Computed values

DFT (PBEsol) run on YNi2Zn (Pmma), (001) surface, 19.6 Å film finished: work function = 3.54 eV
DFT-LDA run on magnesium tetraboride(001) surface (No. 62), 3.7 Å thick film finished: work function = 4.22 eV
MVS run on VPd3 (P63/mmc), (0001) surface, 8.8 Å film finished: work function = 4.74 eV
HSE06 hybrid DFT run on IrRhCoNi(11-20) surface (No. 160), 7.9 Å thick film (remark: doubtful) finished: work function = 4.50 eV
DFT-LDA run on MnFeAl2 (I-4m2), (100) surface, 3.6 Å film finished: work function = 3.82 eV
DFT (PBEsol) run on V4ZnC2S (P-6m2), (11-20) surface, 7.5 Å film finished: work function = 4.11 eV
DFT-LDA run on Ru3NiAl6 (Amm2), (010) surface, 4.3 Å film (remark: doubtful: the smearing may have much effect on the result) finished: work function = 4.75 eV
HSE06 hybrid DFT run on Mg4ZnIn5(100) surface (No. 2), 10.1 Å thick film finished: work function = 3.75 eV
DFT (PBEsol) run on Ga2Al(001) surface (No. 123), 12.2 Å thick film finished: work function = 4.30 eV
DFT (PBEsol) run on Au5Ag4(100) surface (No. 139), 13.0 Å thick film finished: work function = 4.79 eV
HSE06 hybrid DFT run on Y2RuNi(110) surface (No. 123), 4.7 Å thick film finished: work function = 3.17 eV
r2SCAN meta-GGA run on EuPd3, thin (111)-oriented layer, approx. thickness 7 Å, La instead of the outermost Eu finished: work function = 3.45 eV